DFT results

rev-vdW-DF2 gives the reaction cyclo[C(CH3)(NCH3)N(CH3)SiH]* → SiHC(CH3)(NCH3)2* on Ni/Si-terminated NiSi(010) (axes b < a < c) a TS Si···N distance (bond cleavage) of 2.45 Å, a ν_imag of the transition state (magnitude, slab frozen) of 204 cm^-1, a q_ads(TS), net Bader charge of -1.03 e and a change in forward activation energy on including zero-point energy of -0.04 eV.